Calculated properties

According to r2SCAN, a (10-11)-oriented Ca7BeZn16Sb16 surface [No. 156] has a surface energy per unit area of 0.3 J/m^2.

At the r2SCAN level, the (110) surface of NiIr3Zn4 [Im-3m] shows a surface energy per unit area of 1.9 J/m^2.

According to r2SCAN, a (21-31)-oriented Y2WIr3 surface [No. 166] has a surface energy per unit area of 2.2 J/m^2.

At the r2SCAN level, a (110)-oriented Sr2SnO surface [No. 63] shows a surface energy per unit area of 0.7 J/m^2.

At the r2SCAN level, a (010)-oriented ordered W0.5Mo0.5O3 surface [No. 4] shows a surface energy per unit area of 1.0 J/m^2.

According to r2SCAN, a (31-4)-oriented Al2GeO5 surface [No. 15] has a surface energy per unit area of 1.6 J/m^2.

According to r2SCAN+rVV10, a (0001)-oriented Sb4Te surface [No. 156] has a surface energy per unit area of 0.2 J/m^2.

According to r2SCAN, the (011) surface of Ru3Nb5O16 [P1] has a surface energy per unit area of 1.4 J/m^2.